First-principles data

LiCuP3O9 (#2) by HSE06 => calculated bandgap 4.53 eV
LaNiAgGa2 (#129) by r2SCAN => imaginary part of the dielectric constant due to interband transitions at 3 eV 9.4, imaginary part of the dielectric constant due to interband transitions at 5 eV 8.1